{"compound": "O3-NaTiO2", "system": "double counting: fixed, kelvin: 600", "method": "PBEsol+DMFT at 600 K with a fixed double counting", "magnetic-ion character at the poorer band edge in DMFT, set to 0 if gapless or if a wide band determines the gap [%]": 0.0}
{"compound": "tetragonal KAgSe", "space_group": "P4/nmm, #129", "method": "r2SCAN+rVV10", "computed band-gap energy [eV]": 0.9}